Task: estimate the VASP (PBEsol with hybrid band edges) result for CuAlS2, doped with 10^18.8 cm⁻³ Mg, grown at 650 °C with anion share 1 and copper share 0.75.
Answer: log10 of the hole concentration in cm⁻³ 14.03, base-10 logarithm of the compensating charge per cubic centimeter 18.63 and chemical potential excess over saturation -0.135 eV

Q: What does r2SCAN meta-GGA give for LaNiAl4 [Cmcm]?
A: The V/N is 18.4 A^3/atom.

Q: What does r2SCAN+rVV10 give for BiRhF8 [P-1]?
A: The density is 5.61 g/cm³, the energy above the convex hull of competing phases is 100 meV per atom and the cohesive energy per atom is 3.45 eV/atom.

Q: What does r2SCAN+rVV10 give for Cs2LiScCl6 [P-3m1]?
A: The EST(h⁺) is 0.78 eV and the separation between the STH level and the top of the valence band is 2.56 eV.

Task: estimate the PET-MAD, on a structure that it relaxed and DFT didn't result for a (001) slab of Ag6TlPo4 [I4/mmm].
Answer: E_ads(O) (MLIP relaxation and energy) 2.19 eV, adsorption energy E_ads of OOH (structure optimized and energy computed with a machine-learning interatomic potential) 3.81 eV and ΔE_ads(O) − ΔE_ads(OOH) (MLIP energies, MLIP-relaxed geometry) -1.62 eV

Task: estimate the HSE06 hybrid DFT result for YGaGeO5 [Pbam].
Answer: calculated lowest direct bandgap 5.37 eV

Task: estimate the r2SCAN+rVV10 result for CuAsSe2 [Pnma].
Answer: density 5.66 g/cm³, energy above the convex hull of competing phases 23 meV per atom and cohesive energy per atom 3.29 eV/atom

Task: estimate the r2SCAN+rVV10 result for TlNbOBr4 [C2].
Answer: enthalpy of formation -1.42 eV/atom